{"compound": "3C-SiC", "system": "fluorine incorporated on the carbon sublattice, defect charge +3, carrier-phonon scattering not included", "method": "HSE06 (partly with r2SCAN force constants) + T-matrix and Boltzmann transport", "remark": "the same calculation in r2SCAN missed its lab check on dopants that give free carriers; the defect's scattering is probably a little low; rough, as a distortion around the defect is nearly unstable", "threshold defect concentration (lowering the lattice thermal conductivity at 300 K by 10%) [cm⁻³]": 3.2e+18, "threshold defect concentration (lowering the lattice thermal conductivity at 300 K by 50%) [cm⁻³]": 6.2e+19}